Simulation summary

compound	symmetry	case	functional	remark	result
Ga-Zn-O in the amorphous phase (Ga:Zn at. ratio 1:5)	-	Ga atom (with a share of the trapped electrons; neighbours O at 1.81, 1.87 and 1.90 Å; nearest metal Zn at 2.40 Å; 4.15 Å from the defect) at interstitial H (charge -1; as a hydroxyl; nearest metals Zn at 2.2 Å, Ga at 2.3 Å, Zn at 2.5 Å, Zn at 2.6 Å and Zn at 2.7 Å)	r2SCAN	a learned potential made the glass; metals trap two of the electrons, and in HSE06 such forms are almost never as stable as charge +1; includes a lasting rearrangement of the glass	gain of s electrons in the atom's sphere (relative to the same atom without the defect) 0.08
intermediate species in the vapor-phase ligand exchange of TiBr₄ with AlH₃ producing TiHBr₃ and AlH₂Br	-	singlet, with both the old and the new bonds	ωB97X-D3(BJ)	-	Ti-Br distance (bond that the reaction breaks) 2.51 Å; Ti-Br Mayer bond order (bond that the reaction breaks) 0.74; Al-H distance (bond that the reaction breaks) 1.67 Å; Al-H Mayer bond order (bond that the reaction breaks) 0.46; Ti-H distance (bond that the reaction forms) 1.84 Å; Ti-H Mayer bond order (bond that the reaction forms) 0.47
SrTiO₃ (perovskite, 8 f.u. cell, 4 La in place of Sr, 4 Al in place of Ti)	-	one quasi-random cell, stress-free, space group Cc, pseudocubic axes a ≤ b ≤ c	PBEsol on r2SCAN+rVV10 geometries	not checked against measurements	mean Born effective charge of Ti along a 5.98 e; mean Born effective charge of Ti along b 6.15 e; mean Born effective charge of Ti along c 6.15 e; mean Born effective charge of Al along a 3.38 e; mean Born effective charge of Al along b 3.40 e; mean Born effective charge of Al along c 3.40 e
Re2Al	I4/mmm	0.2 at.% excess Re	r2SCAN + dilute-defect thermodynamics	this method missed its lab check on diffusion in compounds; a lower path may exist	effective activation energy at 300 °C of diffusion by the divacancy, formation plus migration (in the basal plane) 7.19 eV; effective activation energy at 300 °C of diffusion by the Al interstitial, formation plus migration (in the basal plane) 8.63 eV; effective activation energy at 300 °C of diffusion by the Re interstitial, formation plus migration (in the basal plane) 8.66 eV
fluorinated wz-ZnO(101̄0), 11.9 F nm⁻²	-	ligand transfer F* + Zn(CH3)2 → CH3* + ZnF(CH3), which hands CH3 to a top Zn atom (originally bonded to 4 F and 1 O), 1.34 nm² cell	transition-state theory on r2SCAN+rVV10	this method missed its lab check on barriers; other bonds change too; the products lie above the transition state; the surface is metastable, as it has a lower form	log10 of the rate of crossing the barrier in s⁻¹ (from the gas at 1 Torr, per free site, 350 °C) 4.6; log10 of the rate constant of crossing the barrier in s⁻¹ (from an intermediate, 150 °C) 7.3; log10 of the rate constant of crossing the barrier in s⁻¹ (from an intermediate, 250 °C) 8.3; log10 of the rate constant of crossing the barrier in s⁻¹ (from an intermediate, 350 °C) 9.0
Si(100)-(2×1):Cl with one Cl per dimer atom	-	reaction SiH4 → SiH3* + H* (opening one of the surface's Si-Si bonds), 1.18 nm² cell, gas at 10 Pa	transition-state theory on ωB97M-V//r2SCAN+rVV10	r2SCAN+rVV10 missed its lab check on sticking probabilities; with estimated vibrations	log10 of the rate constant of the reaction from the adsorbed state in s⁻¹ (250 °C) -13.9
rubidium lanthanum niobium oxide (Rb₂LaNb₂O₇)	Cmcm	r2SCAN structure, axes c < b < a	LAK + Boltzmann transport with a constant mean free path	the same calculation in r2SCAN missed its lab check; the mean Hall coefficient's sign depends on the scattering that is assumed; may not be converged; so anisotropic that a polycrystal's value can lie far from the mean; numerically unsure, as it hardly conducts in one direction	ordinary weak-field Hall coefficient at 295 K (negative if electron-like) (field along a) -11.4 ×10⁻¹⁰ m³/C; ordinary weak-field Hall coefficient at 295 K (negative if electron-like) (field along b) -10.6 ×10⁻¹⁰ m³/C; ordinary weak-field Hall coefficient at 295 K (negative if electron-like) (field along c) -8.62 ×10⁻¹⁰ m³/C; ordinary weak-field Hall coefficient at 295 K (negative if electron-like) (averaged over directions) -10.2 ×10⁻¹⁰ m³/C
gaseous Ir(NH2)	-	name: amidoiridium	binary-encounter-Bethe (BEB) theory on Hartree-Fock orbitals with an ωB97M-V threshold	not checked against measurements; its ionization threshold is unsure; Hartree-Fock's electronic state may differ from DFT's	total electron-impact ionization cross section at 70 eV 9.20 Å²; total electron-impact ionization cross section at 100 eV 8.91 Å²; total electron-impact ionization cross section at 200 eV 7.12 Å²; total electron-impact ionization cross section at 500 eV 4.23 Å²; total electron-impact ionization cross section at 1000 eV 2.58 Å²
Si₄₄N₆₂H₂₆ supercell representing amorphous SiN:H with 20 at% H	-	one Xe atom	r2SCAN+rVV10	not checked against measurements; the glass is a bond-switching model	barrier to permeation (highest point of the easiest path through the glass, relative to the free gas, median over 5 cells) 5.93 eV; barrier to permeation with zero-point energy (highest point of the easiest path through the glass, relative to the free gas, median over 5 cells) 5.95 eV
W	Im3̄m	step running along the [11̄0] direction on the (110) facet, unreconstructed, one layer high, from the vicinal (7 7 -2) surface with terraces 11.1 Å wide	RPBE on rescaled PBEsol geometries	such dipoles came out smaller than the few measured ones	step dipole moment per period (positive if it lowers the work function) 0.381 D
gas-phase dissociative ionization e⁻ + SiF2(OEt) → SiF(OEt)⁺ + F + 2 e⁻	-	-	B2GP-PLYP-D3(BJ)//ωB97X-D3(BJ)	not checked against measurements	thermochemical threshold energy at 0 K 13.74 eV
gas-phase reaction Rh(hfac)(chd) + NH3 → Rh(NH2)(chd) + Hhfac	-	chd: 1,3-cyclohexadiene, hfac: hexafluoroacetylacetonato	PBE0-D3(BJ)	not checked against measurements	reaction enthalpy at 298 K 154.9 kJ/mol; reaction entropy at 298 K and 1 bar 51 J/(mol K)